Computed values

crystal & space group & case & functional & result \\
\hline
C2F6Se & P2_1/m, #11 & at 1.5 GPa & rev-vdW-DF2 & calculated min. direct gap 2.701 eV \\
Sr4Ga6O12S & I-43m & on the lattice of Sr4Al6O12S & DD-RSH-CAM & calculated min. direct gap 5.718 eV \\
B8P6SbAs & Amm2, #38 & -2.4% uniaxial strain along [001] & hybrid DFT (HSE06) & calculated min. direct gap 1.580 eV; mh* (harmonic average over directions) 0.302 m₀; E(ε) − E(0) 6.862 meV/atom; uniaxial stress σ (positive in tension) -7.208 GPa \\
RuO4 & C2/c & at 1.5 GPa & HSE06+D3 & calculated min. direct gap 3.808 eV; median energy of optical excitations 6.918 eV \\
ZnAc2O4 & I4/mmm, #139 & - & hybrid DFT (HSE06) & calculated min. direct gap 4.378 eV \\
RbVBr6 & F-43m & +1.5% uniaxial strain along [001] & hybrid DFT (HSE06) & calculated min. direct gap 1.340 eV \\
Pt3NiS8 & R-3m, #166 & - & HSE06+D3 & calculated min. direct gap 1.166 eV \\
C6H7N3O3 & P2_1/c, #14 & - & r2SCAN+D3(BJ) & calculated min. direct gap 3.399 eV \\